At the LAK on r2SCAN geometries level, an O atom (bonded to 2 In and 2 Zn at 1.89 to 2.33 Å) in a-InGaZnO (In:Ga:Zn = 2:1:1) (defect-free, quenched sample 8) (remark: such values missed their lab check; a learned potential made the glass) shows a ¹⁷O C_Q of 3.33 MHz.
According to HSE06, a near-interface V_Si at Al₂O₃/4H-SiC(0001) (1.4 Å into the 4H-SiC from interface 2, the C face, (000-1), of 4H-SiC against Al2O3, at a site bonded to 4 C) (remark: one site in one model; a metastable level; the defect moves or rebonds away from this site; this method missed its lab check) has an ε_vert(+1 → 0) − E_VBM of 4H-SiC of 2.96 eV, a Franck-Condon relaxation energy in charge state 0 after the vertical transition from +1 of 0.35 eV, an ε_vert(0 → +1) − E_VBM of 4H-SiC of 2.06 eV, a Franck-Condon relaxation energy in charge state +1 after the vertical transition from 0 of 0.55 eV and a ΔQ (+1/0) of 1.1 amu^½ Å.
According to ωB97M-V/SMD//B3LYP-D4, the second intermediate in the aqueous cleavage of the Si-N bond of Si(NH2)2F-NHSiH3 (a cluster model of silicon nitride) by HF2⁻ (6 further explicit waters, etchant at 1 mol/L, associative path; at this point: adduct) has a Si–N(leaving group) Wiberg bond index of 0.62 and a Wiberg bond order of the new Si–O bond of 0.40.
According to r2SCAN, a palladium dopant on a gallium site (Pd_Ga) in beta-gallium oxide (C2/m, monoclinic) (on the Ga site with 6 O neighbours at a mean 2.00 Å, net spin 1 μB at charge 0 and 2 μB at charge -1) (remark: this method missed its lab check) has a (0/-) acceptor level above the valence band of 2.44 eV and a (0/-) acceptor level below the conduction band of 0.58 eV.
At the harmonic transition-state theory on r2SCAN+rVV10//rev-vdW-DF2 level, the reaction Al(C₂H₅)₃* → Al(C₂H₅)₂* + C₂H₅* on Al/Cu-terminated η2-CuAl(001) (axes b < c < a) (remark: the same calculation in rev-vdW-DF2 missed its lab check on barriers; the saddle has no imaginary mode on a rigid slab) shows a log10(k_f/s⁻¹) at 200 °C of 11.6, a log10(k_f/s⁻¹) at 300 °C of 11.7, a log10(k_f/s⁻¹) at 400 °C of 11.8, a log10 of the backward rate constant in site⁻¹ s⁻¹ at 300 °C and unit coverages of 9.0 and a log10 of the probability of reaction per surface impingement from the gas at 300 °C of 0.0.
At the HSE06 level, a silver dopant on a hafnium site (Ag_Hf) in monoclinic hafnium oxide (charge 0, spin 1/2, about C1 symmetry) shows a total net spin on silver atoms of 0.00 electrons, a total net spin on hafnium atoms of -0.03 electrons and a total net spin on oxygen atoms of 1.03 electrons.
At the r2SCAN level, an In atom (bonded to 5 O; 2.79 Å from the defect) at interstitial H (charge +1; as a hydroxyl; nearest metals Zn at 2.4 Å, Zn at 2.5 Å, In at 2.5 Å, Ga at 2.7 Å and In at 2.7 Å) in a-InGaZnO (In:Ga:Zn = 2:1:3) (remark: not checked against measurements; a learned potential made the glass; includes a lasting rearrangement of the glass; without the cell's charged background, about 0.2 eV higher per unit of positive charge; with the core hole its sign may differ) shows an initial-state indium 1s core-electron binding energy minus its mean value in the film without defects of 0.23 eV and an In 1s BE shift (initial state only, same atom, defective minus pristine) of 0.12 eV.
According to r2SCAN ΔSCF on r2SCAN+rVV10 geometries, a surface Ir atom (bonded to 9 Ir, and to Cl of the adsorbate; 1.2 Å below the adsorbate-free surface's top heavy atom) beside intact adsorbed GeCl4 on Ir(111) surface with a 1/4 ML (2×2) oxygen overlayer in fcc hollow sites (coverage 0.98 per nm²) (remark: its lab check passed, but had no case like this; at best metastable, as a reacted form is lower) has a binding energy of the Ir 4f7/2 photoemission line (zero at the Fermi level, calibrated using one measured line) of 60.47 eV, an Ir 4f7/2 chemical shift referenced to the substrate's own Ir 4f7/2 line of -0.34 eV, an initial-state contribution to the substrate-referenced iridium 4f7/2 binding-energy shift of -0.41 eV and a final-state (screening) contribution to the Ir 4f7/2 binding energy shift from the substrate line of 0.07 eV.
According to RPBE//rev-vdW-DF2, the reaction RhH(PF3)4* → RhH(PF3)3* + PF3* on Rh(111) precovered with 7.6 H per nm² (1.57 nm² cell) (remark: it binds differently on the clean surface; the clean surface's value is doubtful) has a change in transition-state energy from the clean surface, with both energies relative to the gas of -0.25 eV.
According to PBE0-D3(BJ)//ωB97X-D3(BJ), the gas-phase protolysis Ni(tmeda)Cl2 + HN(CH3)2 → Ni(N(CH3)2)(tmeda)Cl + HCl (tmeda: tetramethylethylenediamine) (remark: the same calculation in ωB97M-V missed its lab check on transition metals' reaction enthalpies) has a H(products) − H(reactants) at 298 K of 148.3 kJ mol⁻¹.
According to r2SCAN on HSE06 geometries, a titanium–fluorine defect pair (Ti_Hf–F_O) in HZO (HfZrO₄) (Pc, monoclinic) (polar orthorhombic phase, Hf and Zr in alternate (001) planes, charge -1, spin 1, on the O site with 2 Hf and 1 Zr at a mean 2.11 Å, about C1 symmetry, nucleus: O with 1 Hf at 2.10 Å, 2 Zr at 2.13 to 2.18 Å and 1 Ti at 2.20 Å, 2.2 Å from the atom with the most spin) (remark: the sign means little, as η is near 1) has a ¹⁷O NQCC of 0.76 MHz.
According to r2SCAN + an RPA correction, substitutional C in the Σ5 (210) symmetric tilt grain boundary about [001] in diamond-cubic Si (charge 0, one solute atom per 0.99 nm²) (remark: not checked against measurements; the RPA isn't converged) has a minimum segregation energy over all sites, relative to a substitutional site in bulk Si (negative if bound) of -0.43 eV.
According to HSE06, missing O atom with N added, near the boundary of amorphous HfO₂ on amorphous SiO₂ (model 2) (1.0 Å into the amorphous HfO2 from interface 1) (remark: one site in one model; a metastable level; includes a wider rearrangement of the stack; this method missed its lab check) has a (+3/+2) charge transition level above the a-HfO₂ VBM of 1.88 eV.
At the r2SCAN with semicore states level, a Ga atom (bonded to 4 O at 1.79 to 2.01 Å) in non-crystalline In-Ga oxide of metal composition In:Ga = 2:1 (defect-free, quenched sample 3) (remark: such values missed their lab check; a learned potential made the glass) shows a gallium-71 quadrupolar coupling C_Q of 31.1 MHz.
According to HSE06 on r2SCAN+rVV10 geometries, wurtzite GaN with Li on 16.7% of the cation sites and Ta on 16.7% of the cation sites (stress-free, one quasi-random Ga32Li8Ta8N48 cell, lowest unconstrained path found for polarization reversal in 48 formula units) has a computed band gap E_g (at the transition state) of 1.43 eV.
According to transition-state theory on RPBE with r2SCAN+rVV10's prefactor, a single Au adatom at a triangular-microfacet step edge (B step) on the (0001) face of Os (remark: the same calculation in r2SCAN+rVV10 missed its lab check on barriers) has a rate constant k(25 °C) per path for descent of the step by hopping of 6.4e+06 s⁻¹, a rate constant k(100 °C) per path for descent of the step by hopping of 7e+07 s⁻¹, a rate constant k(250 °C) per path for descent of the step by hopping of 1.1e+09 s⁻¹ and a rate constant k(400 °C) per path for descent of the step by hopping of 4.9e+09 s⁻¹.